Relaxed structures from a DFT study of the ligand transfer F* + CF3COOH → CF3COO* + HF, which hands CF3COO to a top Hf atom (originally bonded to 5 F and 3 O) on fluorinated monoclinic HfO2(-111), with 18.3 F per nm²

They can include metastable forms and reference structures, such as a clean host or a free molecule. Learned potentials proposed many of the starting structures, and made any amorphous part.

A slab (C2F51HHf36O50), relaxed in r2SCAN+rVV10 with the first 48 atoms held:
140
Lattice="11.8704 0 0 -4.9449 11.0328 0 0 0 27.5" pbc="T T F"
F 9.338 1.95 6.002
F 3.736 5.632 6
F -1.868 9.308 6
F 6.496 1.331 6.55
F 0.893 5.012 6.549
F 7.156 8.689 6.55
F 2.478 2.904 6.79
F 8.741 6.584 6.793
F 3.136 10.257 6.793
F -0.059 2.375 6.91
F 6.208 6.051 6.912
F 0.603 9.726 6.913
F 7.902 3.656 7.112
F 2.297 7.333 7.113
F -3.308 11.009 7.113
F 10.588 0.273 7.436
F 4.982 3.952 7.436
F -0.624 7.63 7.437
O 4.238 0.622 7.831
Hf 9.644 2.478 7.787
O -1.368 4.301 7.831
Hf 4.039 6.155 7.787
O 4.898 7.978 7.832
Hf -1.566 9.832 7.786
Hf 6.326 0.195 8.047
Hf 0.721 3.875 8.045
Hf 6.986 7.552 8.046
Hf 3.796 2.488 8.232
Hf -1.809 6.166 8.234
Hf 4.457 9.844 8.233
F 8.348 0.873 8.5
F 2.743 4.551 8.499
F -2.862 8.229 8.502
Hf 0.484 0.349 8.714
Hf 6.749 4.027 8.713
Hf 1.143 7.705 8.713
F 1.806 2.053 8.871
O 5.873 2.157 8.941
F 8.072 5.729 8.873
O 0.267 5.835 8.941
F 2.467 9.407 8.875
O 6.533 9.512 8.942
O -0.677 2.062 9.205
O 5.588 5.74 9.205
O -0.017 9.419 9.206
O 8.494 3.226 9.455
O 2.889 6.904 9.455
O -2.716 10.583 9.456
O 3.813 2.908 10.173
O -1.792 6.595 10.166
O 4.473 10.268 10.187
O 6.615 0.211 10.512
O 0.999 3.879 10.478
O 7.256 7.564 10.484
O 0.208 0.252 10.821
O 6.482 3.924 10.816
O 0.87 7.608 10.815
Hf 5.493 1.981 11.111
Hf -0.097 5.647 11.085
Hf 6.154 9.337 11.123
O -1.402 4.101 11.246
O 4.205 0.424 11.267
Hf -0.287 2.317 11.293
Hf 5.97 5.991 11.279
O 4.869 7.772 11.282
Hf 0.376 9.68 11.303
O 9.631 1.687 11.54
Hf 8.537 3.477 11.498
O 4.022 5.362 11.506
Hf 2.918 7.138 11.502
O -1.568 9.042 11.545
Hf -2.679 10.824 11.515
Hf 2.757 3.804 11.727
Hf -2.86 7.487 11.705
Hf 8.375 0.112 11.751
O 1.77 1.848 11.979
O 8.012 5.535 11.983
O 2.428 9.195 11.989
O 1.633 5.574 12.333
O -3.956 9.258 12.336
O 7.251 1.906 12.373
O -1.178 6.525 12.627
O 4.456 2.888 12.655
O 5.083 10.189 12.703
O -0.24 2.627 13.327
O 5.971 6.189 13.345
O 0.436 9.992 13.349
O 2.615 0.033 13.626
O 8.878 3.741 13.596
O 3.275 7.339 13.588
O -3.232 7.286 13.833
F 0.152 0.086 13.916
O 2.36 3.631 13.861
F 0.803 7.432 13.914
O 3.039 10.948 13.913
Hf 1.474 1.774 14.062
Hf 7.738 5.448 14.078
Hf 2.144 9.104 14.069
F 6.425 3.701 14.162
F -0.121 4.918 14.319
F 6.22 8.53 14.324
F 5.47 1.327 14.416
Hf 7.621 1.907 14.603
Hf -1.176 6.955 14.567
Hf 4.381 3.297 14.664
Hf 1.911 5.615 14.729
Hf -3.611 9.262 14.725
Hf 5.168 10.639 14.708
O 9.665 1.509 14.753
O -1.516 8.844 14.861
Hf -1.404 3.337 15.039
O 3.974 5.202 14.957
Hf 4.849 6.984 14.981
Hf -0.722 10.696 15.073
F 3.962 9.042 15.247
F 3.173 1.795 15.386
F -2.369 5.484 15.375
F 0.299 2.09 15.674
F 6.606 5.904 15.692
F 1.045 9.516 15.699
F 8.385 3.319 15.904
F 2.673 7.107 15.905
F 0.159 6.57 16.007
F 6.704 10.127 15.969
F -2.752 10.652 15.966
F 7.182 0.996 16.203
F 1.747 4.455 16.223
F 8.221 8.055 16.209
F 5.322 3.121 16.321
F -1.067 3.815 16.831
F 5.135 7.558 16.837
O 4.53 10.942 16.831
F 4.555 0.141 16.864
H 4.468 8.65 17.697
C 4.105 10.533 17.905
O 4.054 9.32 18.322
F 8.708 1.75 18.532
C 8.488 0.509 18.936
F 7.181 0.308 19.081
F 9.089 0.323 20.115

A slab (C2F51HHf36O50), relaxed in r2SCAN+rVV10 with the first 48 atoms held:
140
Lattice="11.8704 0 0 -4.9449 11.0328 0 0 0 27.5" pbc="T T F"
F 9.338 1.95 6.002
F 3.736 5.632 6
F -1.868 9.308 6
F 6.496 1.331 6.55
F 0.893 5.012 6.549
F 7.156 8.689 6.55
F 2.478 2.904 6.79
F 8.741 6.584 6.793
F 3.136 10.257 6.793
F -0.059 2.375 6.91
F 6.208 6.051 6.912
F 0.603 9.726 6.913
F 7.902 3.656 7.112
F 2.297 7.333 7.113
F -3.308 11.009 7.113
F 10.588 0.273 7.436
F 4.982 3.952 7.436
F -0.624 7.63 7.437
O 4.238 0.622 7.831
Hf 9.644 2.478 7.787
O -1.368 4.301 7.831
Hf 4.039 6.155 7.787
O 4.898 7.978 7.832
Hf -1.566 9.832 7.786
Hf 6.326 0.195 8.047
Hf 0.721 3.875 8.045
Hf 6.986 7.552 8.046
Hf 3.796 2.488 8.232
Hf -1.809 6.166 8.234
Hf 4.457 9.844 8.233
F 8.348 0.873 8.5
F 2.743 4.551 8.499
F -2.862 8.229 8.502
Hf 0.484 0.349 8.714
Hf 6.749 4.027 8.713
Hf 1.143 7.705 8.713
F 1.806 2.053 8.871
O 5.873 2.157 8.941
F 8.072 5.729 8.873
O 0.267 5.835 8.941
F 2.467 9.407 8.875
O 6.533 9.512 8.942
O -0.677 2.062 9.205
O 5.588 5.74 9.205
O -0.017 9.419 9.206
O 8.494 3.226 9.455
O 2.889 6.904 9.455
O -2.716 10.583 9.456
O 3.815 2.906 10.168
O -1.793 6.597 10.166
O 4.471 10.27 10.189
O 6.615 0.205 10.508
O 0.997 3.875 10.467
O 7.253 7.571 10.483
O 0.21 0.252 10.821
O 6.479 3.922 10.815
O 0.871 7.609 10.813
Hf 5.508 1.971 11.096
Hf -0.102 5.647 11.082
Hf 6.148 9.34 11.124
O -1.4 4.099 11.238
O 4.211 0.422 11.272
Hf -0.291 2.314 11.29
Hf 5.971 5.993 11.283
O 4.866 7.774 11.283
Hf 0.375 9.672 11.301
O 9.634 1.689 11.539
Hf 8.534 3.477 11.507
O 4.024 5.358 11.517
Hf 2.918 7.137 11.503
O -1.572 9.043 11.538
Hf -2.678 10.826 11.513
Hf 2.742 3.807 11.707
Hf -2.863 7.488 11.704
Hf 8.372 0.121 11.763
O 1.768 1.85 11.982
O 8.006 5.542 11.974
O 2.432 9.19 11.994
O 1.631 5.572 12.318
O -3.957 9.264 12.342
O 7.257 1.901 12.368
O 4.438 2.874 12.631
O -1.175 6.528 12.627
O 5.081 10.201 12.709
O -0.236 2.618 13.331
O 5.979 6.22 13.347
O 0.418 9.939 13.348
O 2.624 0.04 13.625
O 8.929 3.794 13.579
O 3.278 7.323 13.603
O 2.373 3.637 13.849
O -3.228 7.29 13.83
F 0.149 0.092 13.925
F 0.821 7.405 13.925
O 3.017 10.947 13.912
F 6.439 3.73 13.963
Hf 1.486 1.778 14.07
Hf 7.751 5.452 14.078
Hf 2.147 9.099 14.071
F 5.462 1.255 14.317
F -0.106 4.914 14.323
F 6.208 8.539 14.322
Hf 4.428 3.289 14.584
Hf -1.164 6.948 14.567
Hf 7.525 1.9 14.695
Hf 1.928 5.598 14.742
Hf -3.629 9.26 14.723
Hf 5.146 10.659 14.708
O 9.603 1.524 14.763
O -1.537 8.829 14.888
Hf -1.417 3.329 15.004
O 4.01 5.164 14.984
Hf 4.859 6.977 14.987
Hf -0.73 10.67 15.058
F 3.959 9.052 15.266
F 3.22 1.831 15.381
F -2.363 5.501 15.392
F 0.299 2.08 15.672
F 6.598 5.847 15.691
F 1.021 9.475 15.694
F 8.32 3.362 15.875
F 2.723 7.059 15.933
F 0.173 6.562 16.013
F 6.692 10.128 15.969
F -2.762 10.672 15.952
F 5.68 2.95 16.062
F 7.213 0.845 16.223
F 1.749 4.436 16.231
F 8.175 8.055 16.207
F 4.567 0.169 16.833
F -1.119 3.769 16.817
F 5.207 7.577 16.824
O 4.589 10.991 16.861
H 4.939 8.74 17.785
C 4.604 10.624 18.03
O 4.769 9.438 18.49
F 8.813 1.743 18.656
C 9.408 0.661 19.136
F 10.64 0.988 19.548
F 8.717 0.197 20.171

A slab (C2F51HHf36O50), relaxed in r2SCAN+rVV10 with the first 48 atoms held:
140
Lattice="11.8704 0 0 -4.9449 11.0328 0 0 0 27.5" pbc="T T F"
F 9.338 1.95 6.002
F 3.736 5.632 6
F -1.868 9.308 6
F 6.496 1.331 6.55
F 0.893 5.012 6.549
F 7.156 8.689 6.55
F 2.478 2.904 6.79
F 8.741 6.584 6.793
F 3.136 10.257 6.793
F -0.059 2.375 6.91
F 6.208 6.051 6.912
F 0.603 9.726 6.913
F 7.902 3.656 7.112
F 2.297 7.333 7.113
F -3.308 11.009 7.113
F 10.588 0.273 7.436
F 4.982 3.952 7.436
F -0.624 7.63 7.437
O 4.238 0.622 7.831
Hf 9.644 2.478 7.787
O -1.368 4.301 7.831
Hf 4.039 6.155 7.787
O 4.898 7.978 7.832
Hf -1.566 9.832 7.786
Hf 6.326 0.195 8.047
Hf 0.721 3.875 8.045
Hf 6.986 7.552 8.046
Hf 3.796 2.488 8.232
Hf -1.809 6.166 8.234
Hf 4.457 9.844 8.233
F 8.348 0.873 8.5
F 2.743 4.551 8.499
F -2.862 8.229 8.502
Hf 0.484 0.349 8.714
Hf 6.749 4.027 8.713
Hf 1.143 7.705 8.713
F 1.806 2.053 8.871
O 5.873 2.157 8.941
F 8.072 5.729 8.873
O 0.267 5.835 8.941
F 2.467 9.407 8.875
O 6.533 9.512 8.942
O -0.677 2.062 9.205
O 5.588 5.74 9.205
O -0.017 9.419 9.206
O 8.494 3.226 9.455
O 2.889 6.904 9.455
O -2.716 10.583 9.456
O 3.814 2.906 10.168
O -1.792 6.606 10.166
O 4.47 10.258 10.195
O 6.62 0.198 10.518
O 0.996 3.888 10.473
O 7.262 7.572 10.502
O 0.21 0.252 10.822
O 6.477 3.917 10.816
O 0.875 7.614 10.818
Hf 5.495 1.971 11.106
Hf -0.114 5.659 11.094
Hf 6.16 9.342 11.133
O -1.409 4.099 11.214
O 4.21 0.42 11.26
Hf -0.294 2.322 11.283
Hf 5.977 5.991 11.286
O 4.875 7.776 11.293
Hf 0.384 9.673 11.323
O 9.631 1.68 11.544
Hf 8.537 3.471 11.484
O 4.02 5.365 11.511
Hf 2.924 7.155 11.501
Hf -2.673 10.829 11.515
O -1.566 9.044 11.552
Hf 2.755 3.807 11.701
Hf -2.848 7.48 11.722
Hf 8.375 0.091 11.771
O 1.752 1.866 11.97
O 8.018 5.523 11.969
O 2.437 9.183 12.035
O 1.625 5.587 12.335
O 7.251 1.887 12.371
O -3.946 9.273 12.362
O 4.437 2.873 12.64
O -1.189 6.5 12.643
O 5.101 10.211 12.717
O -0.237 2.69 13.324
O 5.982 6.166 13.342
O 0.453 9.987 13.362
O 2.628 0.096 13.601
O 8.905 3.735 13.565
O 3.269 7.311 13.595
O 2.376 3.659 13.846
O 8.613 7.265 13.844
O 3.038 10.929 13.948
F 0.142 0.142 13.951
F 6.408 3.7 14.048
F 0.745 7.416 13.982
Hf 1.49 1.804 14.054
Hf 7.738 5.419 14.073
Hf 2.134 9.068 14.152
F 6.23 8.519 14.292
F 5.467 1.331 14.403
F -0.105 5 14.442
Hf 7.583 1.911 14.576
Hf 4.394 3.333 14.636
Hf 1.974 5.659 14.613
Hf -1.24 6.995 14.626
O 9.638 1.56 14.717
Hf -3.636 9.276 14.712
Hf 5.15 10.675 14.723
O -1.565 8.906 14.781
Hf -1.411 3.368 14.979
O 3.977 5.231 14.994
Hf 4.896 7.007 15.01
Hf -0.74 10.724 15.06
F 4.007 9.051 15.267
F 3.179 1.851 15.382
F -2.367 5.415 15.384
F 0.336 2.207 15.662
F 6.642 5.905 15.689
F 0.978 9.563 15.717
F 8.214 3.397 15.824
F 2.445 7.267 15.805
F -2.802 10.712 15.923
F 6.675 10.078 15.961
F 7.203 1.003 16.212
F 1.676 4.651 16.204
F -0.219 6.785 16.241
F -3.592 8.056 16.193
F 5.396 3.124 16.255
O 9.598 0.077 16.84
F 4.499 0.191 16.855
F -1.384 3.377 16.924
F 5.029 7.395 16.853
C 9.018 0.49 17.838
H 9.748 2.259 17.858
F 2.772 9.561 17.871
O 9.167 1.643 18.385
C 3.123 10.594 18.628
F 6.987 0.205 19.034
F 3.79 10.14 19.697

A slab (C2F50Hf36O50), relaxed in r2SCAN+rVV10 with the first 48 atoms held:
138
Lattice="11.8704 0 0 -4.9449 11.0328 0 0 0 27.5" pbc="T T F"
F 9.338 1.95 6.002
F 3.736 5.632 6
F -1.868 9.308 6
F 6.496 1.331 6.55
F 0.893 5.012 6.549
F 7.156 8.689 6.55
F 2.478 2.904 6.79
F 8.741 6.584 6.793
F 3.136 10.257 6.793
F -0.059 2.375 6.91
F 6.208 6.051 6.912
F 0.603 9.726 6.913
F 7.902 3.656 7.112
F 2.297 7.333 7.113
F -3.308 11.009 7.113
F 10.588 0.273 7.436
F 4.982 3.952 7.436
F -0.624 7.63 7.437
O 4.238 0.622 7.831
Hf 9.644 2.478 7.787
O -1.368 4.301 7.831
Hf 4.039 6.155 7.787
O 4.898 7.978 7.832
Hf -1.566 9.832 7.786
Hf 6.326 0.195 8.047
Hf 0.721 3.875 8.045
Hf 6.986 7.552 8.046
Hf 3.796 2.488 8.232
Hf -1.809 6.166 8.234
Hf 4.457 9.844 8.233
F 8.348 0.873 8.5
F 2.743 4.551 8.499
F -2.862 8.229 8.502
Hf 0.484 0.349 8.714
Hf 6.749 4.027 8.713
Hf 1.143 7.705 8.713
F 1.806 2.053 8.871
O 5.873 2.157 8.941
F 8.072 5.729 8.873
O 0.267 5.835 8.941
F 2.467 9.407 8.875
O 6.533 9.512 8.942
O -0.677 2.062 9.205
O 5.588 5.74 9.205
O -0.017 9.419 9.206
O 8.494 3.226 9.455
O 2.889 6.904 9.455
O -2.716 10.583 9.456
O 3.815 2.908 10.175
O -1.793 6.6 10.165
O 4.472 10.268 10.189
O 6.619 0.212 10.516
O 0.999 3.878 10.478
O 7.256 7.564 10.49
O 0.207 0.254 10.821
O 6.483 3.923 10.818
O 0.873 7.612 10.817
Hf 5.488 1.978 11.11
Hf -0.098 5.651 11.085
Hf 6.154 9.339 11.133
O -1.401 4.103 11.247
O 4.206 0.421 11.252
Hf -0.284 2.316 11.294
Hf 5.973 5.991 11.286
O 4.87 7.772 11.286
Hf 0.379 9.68 11.306
O 9.63 1.688 11.542
Hf 8.543 3.482 11.482
O 4.026 5.355 11.514
Hf 2.921 7.136 11.507
Hf -2.68 10.825 11.515
O -1.564 9.043 11.552
Hf 2.757 3.8 11.73
Hf -2.861 7.493 11.709
Hf 8.382 0.103 11.754
O 1.769 1.849 11.977
O 8.03 5.531 11.981
O 2.432 9.198 12.002
O 1.627 5.57 12.328
O -3.955 9.267 12.335
O 7.256 1.906 12.373
O -1.187 6.525 12.626
O 4.457 2.856 12.669
O 5.081 10.201 12.711
O -0.233 2.627 13.328
O 5.992 6.191 13.342
O 0.44 10.008 13.353
O 2.636 0.053 13.611
O 8.861 3.697 13.591
O 3.252 7.311 13.577
O -3.235 7.297 13.848
O 2.369 3.633 13.86
F 0.778 7.455 13.902
O 3.032 10.967 13.941
F 0.16 0.087 13.958
Hf 1.487 1.777 14.064
F 6.414 3.718 14.123
Hf 7.743 5.449 14.076
Hf 2.152 9.085 14.081
F -0.112 4.932 14.309
F 6.241 8.54 14.333
F 5.565 1.338 14.507
Hf 7.658 1.962 14.526
Hf -1.185 6.982 14.565
Hf 4.392 3.324 14.673
Hf 1.916 5.64 14.706
Hf 5.148 10.653 14.737
O 9.674 1.542 14.783
Hf -3.638 9.273 14.766
O -1.535 8.87 14.888
Hf -1.379 3.362 15.039
O 3.962 5.217 14.974
Hf 4.867 6.993 15.016
Hf -0.725 10.71 15.05
F 3.991 9.007 15.185
F -2.344 5.467 15.347
F 3.209 1.798 15.372
F 0.325 2.142 15.677
F 6.637 5.894 15.687
F 1.066 9.569 15.7
F 8.33 3.378 15.873
F 2.581 7.181 15.855
F -2.8 10.711 15.945
F 0.107 6.59 16.015
F 6.629 10.148 16.021
F 1.726 4.495 16.212
F 8.205 8.075 16.243
F 5.342 3.156 16.324
O 7.347 1.052 16.381
O 4.231 10.859 16.74
F 5.087 7.454 16.832
F 4.542 0.143 16.852
F -1.124 3.764 16.86
C 8.108 0.354 17.102
C 7.633 0.073 18.546
F 2.101 9.902 18.553
F 6.766 0.985 18.952
F 8.673 0.049 19.375
